DFT results

sinoite (disilicon dinitride oxide), Co_Si center, q = 0, S = 5/2, approximately C1 symmetry by PBEsol on HSE06 geometries => net spin on all the Co atoms 2.95 electrons, net spin on all the N atoms 1.49 electrons, net spin on all the O atoms 0.40 electrons, net spin on all the Si atoms 0.17 electrons